Within r²SCAN, vacancy-mediated Al diffusion in W (wolfram) in Im-3m (substitutional on the W site, paired with V_W) is found to have a q_Bader(Al) at the transition state of 1.64 e, a μ(Al) at the transition state of 0.0 μ_B, a saddle-point relaxation volume of -6.0 Å³ and a shortest Al-W interatomic distance at the saddle point of 2.69 Å.
the gas-phase abstraction SiH(N(CH3)2)3 + OH → Si(N(CH3)2)3 + H2O was studied in ωB97X-D3(BJ), where its entropy of the doublet transition state relative to the separated reactants at 298 K and 1 bar equals -134.1 J/(mol K) and its change in zero-point energy on going from the free reactants to the doublet transition state equals 5.7 kJ mol⁻¹.
Within r²SCAN+rVV10, a Si dangling bond (backed by three Si, a centre of the Pb family) near the interface of interface between SiO2 and Si(110) (0.9 Å into the Si from interface 1, total charge 0, reaction: Si• + NH3 → Si-NH2 + H) (remark: one path at one site in one model; the released atom ends up bonded, not free; an end point may not be fully relaxed; more than one step, with one saddle converged; not checked against measurements) is found to have a reverse barrier of 0.60 eV.
A V_Zr center in HfZrO4 (hafnium zirconate) in Pc (polar orthorhombic phase, Hf and Zr in alternate (001) planes, charge -1, spin 1/2, about C1 symmetry, nucleus: Hf with 7 O at 2.06 to 2.38 Å, 3.23 Å from the atom with the most spin) was studied in DD-PBE0 on HSE06 geometries (remark: the state is in doubt), where its spin density integrated over the atom's Voronoi cell equals -0.003 electrons.
The reaction H* + H* → H2(g) (recombinative desorption) at two bonded surface atoms (Si-H and Ge-H) on H-covered Si(110) (1.25 nm² cell) was studied in HSE06-D3(BJ)//r²SCAN+rVV10 with a ωB97M-V cluster correction (remark: r2SCAN+rVV10 missed its lab check on barriers; a higher saddle may lie on the way; other bonds change too; the surface rearranged as it relaxed), where its activation energy equals 2.63 eV and its energy barrier of the reverse surface reaction, from adsorbed products equals 0.79 eV.
C2* → 2 C* on the Ru(10-15) surface was studied in RPBE//rev-vdW-DF2 (remark: not checked against measurements), where its reaction energy E_rxn, non-interacting separate adsorbates equals 0.17 eV.
The reaction Si(nBu)(OH)3 → C4H11O3Si* + H* (by O-H scission; Si(nBu)(OH)3 = butyltrihydroxysilane) on amorphous HfO2 with 6.7 OH per nm² (1.19 nm² cell, gas at 10 Pa) was studied in transition-state theory on ωB97M-V//r²SCAN+rVV10 (remark: r2SCAN+rVV10 missed its lab check on sticking probabilities; one patch of a glass that a learned potential made; other bonds change too), where its log10 of the rate constant from the adsorbed state in s⁻¹ at 250 °C equals 10.5.
Within r²SCAN ΔSCF, a Ga atom (neighbours O at 1.81, 1.89, 2.01 and 2.15 Å; H at 1.67 Å; nearest metal Zn at 3.11 Å; 1.67 Å from the defect) at an O vacancy holding one H (charge -1; as H on metal; the missing O was bonded to 1 In and 2 Ga; nearest metals Ga at 1.7 Å, Ga at 1.8 Å, In at 2.5 Å, Ga at 3.4 Å and Zn at 3.4 Å) in amorphous InGaZnO4 cooled from the melt at 270 K/ps (remark: not checked against measurements; a learned potential made the glass; metals trap two of the electrons, and in HSE06 such forms are almost never as stable as charge +1; includes a lasting rearrangement of the glass; without the cell's charged background, about 0.2 eV higher per unit of positive charge) is found to have a Ga 2p chemical shift in binding energy, referenced to the average of all Ga sites in the defect-free film of 0.11 eV.
Within PBE0-D3(BJ), the gas-phase reaction GeCl2(py) → GeCl2 + pyridine (py: pyridine) (remark: not checked against measurements) is found to have a BDE at 298 K of 97.8 kJ mol⁻¹ and an entropy change of the reaction at 298 K and 1 bar of 160 J/(mol K).
Within transition-state theory on optB88-vdW//r²SCAN+rVV10, the reaction Mo(CO)6 → Mo(CO)5* + CO at a full inhibitor layer of pivalic acid (bound by tBuCOOH + OH* → C5H9O2* + H2O; 3.6 per nm²), less one molecule per cell, on amorphous Al2O3 with 7.2×10¹⁴ OH/cm² (surface cell area 1.11 nm², p = 10 Pa) (remark: not checked against measurements; one patch of a glass that a learned potential made; the slab has a lower form; with estimated vibrations) is found to have a log10 of the net rate per site in s⁻¹ at 150 °C, ignoring competing reactions of -15.9, a log10 of the net rate per site in s⁻¹ at 250 °C, ignoring competing reactions of -12.9 and a log10 of the net rate per site in s⁻¹ at 350 °C, ignoring competing reactions of -10.9.
Within HSE06 on r²SCAN geometries, 4H-SiC (P63mc) with As on 2.08% of the Si sites (1.0×10²¹ cm⁻³) (periodic array of neutral dopants, site beside 4 C (quasi-cubic), at the undoped r2SCAN lattice, site symmetry 3m, no spin-orbit coupling) (remark: not checked against measurements; another form is close in energy, and other methods may prefer it) is found to have an E_F − E_C (rigid-band approximation, undoped host at the same electron concentration) of 0.329 eV and a Fermi-level DOS of the undoped crystal in the rigid-band approximation (RBA) at the same electron density n of 6.5e+21 per eV per cm³.
a free-standing (001) film of 6 cation layers cut from polar orthorhombic (Pca21) ZrO2 (polar axis c, 1×2 cell, with 3 × (OH⁻ added on the positive face and H⁺ added on the negative face) per 53 Å² cell) was studied in r²SCAN+rVV10 (remark: not checked against measurements), where its average bond length of OH coordinated to 2 cations on the positively polarized surface equals 2.21 Å and its mean q_Bader of OH bound to 2 cations (P+ surface) equals -0.69 e.
Within PBE0-D3(BJ), the gas-phase reaction TiMe4 + H2O → TiMe3(OH) + CH4 (remark: not checked against measurements; the barrier from the reactants' complex may be much higher) is found to have a Δ‡H (one step, 298 K, from separated reactants) of 5.0 kJ mol⁻¹ and an activation entropy at 298 K and 1 bar for a single step, relative to separated reactants of -154 J/(mol K).
Within r²SCAN+rVV10, (dimethylamino)trimethylsilane adsorbed on Mo(110), with half a layer of O in threefold hollows (2×1) (1.12 nm² cell) (remark: not checked against measurements) is found to have a molecular adsorption energy, E(surface + molecule) − E(surface) − E(molecule) of -0.93 eV.
Within B2GP-PLYP-D3(BJ)//ωB97X-D3(BJ), the gas-phase electron–O3 collision process yielding the O2⁺ fragment ion, a neutral O atom and 2 free electrons (parent molecule: ozone) (remark: this method's mean absolute error is over its lab check's limit) is found to have a thermochemical reaction threshold ΔE(0 K) of 12.34 eV.
Hf(NEtMe)4 adsorbed on α-quartz SiO2(0001) with 9.7 geminal silanols per nm² (adsorbed as the whole molecule, 0.70 per square nanometre) was studied in ωB97M-V//r²SCAN+rVV10 (remark: the same calculation in r2SCAN+rVV10 missed its lab check; at best metastable, as a reacted form is lower in r2SCAN+rVV10), where its adsorption energy (negative if bound) equals -0.91 eV.
Within r²SCAN+rVV10, AlN (wurtzite), Sc content 50% of all cation sites, Sc in alternate (0001) layers only (Al24Sc24N48 periodic cell, no epitaxial constraint, relaxed lattice, free of domain walls) is found to have a d31 piezoelectric coefficient of -8.2 pm/V and a d15 piezoelectric coefficient of -4.2 pm/V.
Within HSE06 + Boltzmann transport with a constant mean free path, LiPdAl2 in Fm-3m (r2SCAN structure) (remark: the same calculation in r2SCAN missed its lab check) is found to have a 295 K Hall concentration (unsigned, from the mean Hall coefficient) of 2.70 ×10²² cm⁻³ and a Hall mobility μ_H at 295 K per nanometer of mean free path of 2.15 cm² V⁻¹ s⁻¹.
The reaction Zr(NH3)* + NH3(g) → Zr(NH3)2* at a top Zr atom (originally bonded to 6 F) on ZrF4(100) in the β phase (cell area 1.54 nm²) was studied in ωB97M-V//r²SCAN+rVV10 (remark: not checked against measurements), where its ΔE_rxn for the ligand-uptake step equals -1.13 eV.
Within r²SCAN+rVV10, a w-GaN(0001) capacitor (Mo(110) electrodes, shorted, V = 0) (8 cation planes thick, bcc Mo strained to fit the film, abrupt single-domain model, planes counted from the interface that the polarization points away from) (remark: not checked against measurements) is found to have an average atoms-in-molecules (AIM) charge per cation in cation layer 1 of 1.57 e, an average atoms-in-molecules (AIM) charge per cation in cation layer 2 of 1.62 e, an average atoms-in-molecules (AIM) charge per cation in cation layer 3 of 1.62 e, an average atoms-in-molecules (AIM) charge per cation in cation layer 4 of 1.62 e, an average atoms-in-molecules (AIM) charge per cation in cation layer 5 of 1.62 e and an average atoms-in-molecules (AIM) charge per cation in cation layer 6 of 1.62 e.
wurtzite Al0.67Sc0.33N with In on 2.08% of the cation sites (stress-free, one quasi-random Al31Sc16InN48 cell, uniform polarization reversal through the layered hexagonal structure) was studied in r²SCAN (remark: the same calculation in r2SCAN+rVV10 missed its lab check; real films switch at far lower fields), where its homogeneous-switching coercive field from the path's steepest slope, forward equals 13.7 MV/cm and its homogeneous-switching coercive field from the path's steepest slope, backward equals 13.7 MV/cm.
Within r²SCAN+rVV10, the reaction H(g) + H* → H2(g) (abstraction by a radical) at a surface Si atom on H-terminated Si(001)-(2×1) with a subsurface C neighbour (one atom, just below the reaction site) (surface supercell of 2.36 nm²) is found to have a zero-point vibrational energy (ZPVE) correction to the adsorption energy of the reactant before it reacts of 0.01 eV and a change in the reaction energy on including ZPE, for separated reactants going to separated products of 0.05 eV.
Within B2GP-PLYP-D3(BJ)//ωB97X-D3(BJ), the gas-phase ion-pair formation e⁻ + HfCl3(dmp) → HfCl3⁻ + dmp⁺ (rearranged) + e⁻ (dmp: 3-dimethylaminopropyl) (remark: not checked against measurements) is found to have a thermochemical reaction threshold ΔE(0 K) of 7.86 eV.
Within r²SCAN, a metal with a share of the trapped electrons at an O vacancy holding one H (charge -1; with two electrons trapped on metals) in amorphous In-Ga-Zn oxide (In:Ga:Zn = 1:1:2) (remark: such values missed their lab check; a learned potential made the glass; most sites may ionize in a larger cell; some sites include a lasting rearrangement of the glass; most sites are probably less stable than at charge +1) is found to have a mean absolute ⁶⁷Zn quadrupolar coupling constant C_Q over 6 sites where that atom is Zn of 23.2 MHz, a smallest absolute ⁶⁷Zn NQCC (C_Q) of 6 sites with Zn in that position of 13.1 MHz, a ⁶⁷Zn NMR quadrupolar coupling magnitude abs(C_Q), highest of 6 Zn sites of 37.3 MHz and a standard deviation (1σ) of the magnitude of the ⁶⁷Zn quadrupolar coupling constant C_Q over 6 Zn sites of 8.1 MHz.
A Zn atom (bonded to 4 O; 3.62 Å from the defect) at an O vacancy (charge 0; the missing O was bonded to 4 Zn; nearest metals Zn at 1.5 Å, Zn at 1.8 Å, Zn at 1.9 Å, Zn at 3.2 Å and Zn at 3.3 Å) in amorphous In-Ga-Zn-O (In:Ga:Zn = 1:1:4) was studied in HSE06 on r²SCAN geometries (remark: such values missed their lab check; a learned potential made the glass; the sign means little, as η is near 1), where its zinc-67 quadrupolar coupling C_Q equals -23.0 MHz.
An Au_Si center in β-trisilicon tetranitride in P63/m (spin-polarized, total moment 1 μB at charge state 0 and 0 μB at charge state -1) was studied in DD-r²SCAN (remark: the spin is unsure), where its total mass-weighted distortion ΔQ (0/-1) equals 1.86 amu^½ Å and its maximum displacement of any atom between the q = 0 and q = -1 geometries equals 0.15 Å.
the fcc Cu Σ13 (431)[-111] symmetric tilt grain boundary containing Cl (1 solute atom per 0.98 nm²) was studied in r²SCAN (remark: this method missed its lab check), where its min E_seg vs. substitutional solute in bulk Cu (E_seg < 0: segregation favored) equals -1.25 eV.
Within harmonic transition-state theory on optB88-vdW//rev-vdW-DF2, the surface dissociation step Al(CH2CHCH2)Cl2* + * → Al(CH2CHCH2)Cl* + Cl* on Al/Rh-terminated RhAl(110) (remark: the same calculation in rev-vdW-DF2 missed its lab check on barriers) is found to have a log₁₀ of the forward rate constant k_f (s⁻¹) at 200 °C of 11.7, a log₁₀ of the forward rate constant k_f (s⁻¹) at 300 °C of 11.9, a log₁₀ of the forward rate constant k_f (s⁻¹) at 400 °C of 12.1, a log₁₀(k_−1/s⁻¹), reverse step, per site with θ = 1 for each reacting adsorbate, T = 300 °C of 10.7 and a log10 γ at 300 °C, γ = reaction probability per gas-surface collision of 0.0.
Within r²SCAN+rVV10, TiCl4 adsorbed on the clean GaAs(110) surface (adsorbed as the whole molecule, 0.74 per square nanometre) is found to have a substrate deformation energy E_def,sub of 0.95 eV, an adsorbate contribution to the deformation energy of 3.13 eV, an adsorbate-slab interaction energy, excluding deformation energies of -5.04 eV, an adsorption energy contribution from nonlocal vdW correlation of -0.45 eV, a change in vibrational zero-point energy (ZPE) due to adsorption of 0.02 eV and a maximum harmonic frequency of the adsorbate of 426 cm⁻¹.
Within r²SCAN+rVV10, adsorbed atomic F on substrate-free monolayer WSe2 (surface coverage 0.66 /nm²) is found to have a minimum F-Se distance between adsorbate F and surface Se of 2.01 Å.
Within BEEF-vdW on rescaled rev-vdW-DF2 geometries, Mo in place of one Si atom in the top plane of the Si-terminated IrSi(011) surface (axes b < a < c) (remark: the same calculation in rev-vdW-DF2 missed its lab check on pure metals) is found to have an energy to replace one silicon atom with molybdenum using the elemental solids as reservoirs of 2.60 eV.
Within r²SCAN+rVV10//rev-vdW-DF2, an adlayer of Me-amd on Co/Si-terminated CoSi(100) (1.17 nm² cell, Me-amd: N,N'-dimethylacetamidinate) (remark: not checked against measurements; the slab's lower magnetic state isn't used) is found to have a mean formation energy per adsorbate at 0.9 per nm², referenced to CH4(g), NH3(g) and H2(g) of 2.80 eV, a mean formation energy per adsorbate at 1.7 per nm², referenced to CH4(g), NH3(g) and H2(g) of 2.84 eV, a mean formation energy per adsorbate at 2.6 per nm², referenced to CH4(g), NH3(g) and H2(g) of 2.87 eV and a mean formation energy per adsorbate at 3.4 per nm², referenced to CH4(g), NH3(g) and H2(g) of 3.20 eV.